Computed values

Within DFT (PBE), monoclinic In3AlPAs3 in Pm (at 6 GPa) is found to have a longest center-to-vertex distance in the P coordination polyhedron of 2.524 Å and a relative volume change of -8.316 %. rhombohedral AsRuO3 in R3m (+0.8% biaxial strain in the (0001) plane) was studied in DFT (LDA), where its theoretical band-gap energy equals 0.0 eV. cubic PbRbI3 was studied in PET-OMAD-S (machine-learned potential) (remark: without LO-TO splitting), where its maximum zone-center phonon frequency (no LO-TO splitting) equals 79 cm-1. monoclinic HfGe3O8 in P2/m (on the lattice of HfTi3O8) was studied in PBEsol+U, where its electron band mass equals 0.19 m₀.